DFT results

hydrogen-terminated Si(001)-2×1 surface, neutral Ga atom on Si's site, 2.36 nm² cell / r2SCAN+rVV10 (remark: a state is metallic, and so sensitive to the k-mesh) / Hirshfeld charge of the Ga atom (in the second atomic layer) -0.01 e / Hirshfeld charge of the Ga atom (in the fourth atomic layer (between the dimer rows)) -0.01 e / Hirshfeld charge of the Ga atom (in the ninth atomic layer) -0.01 e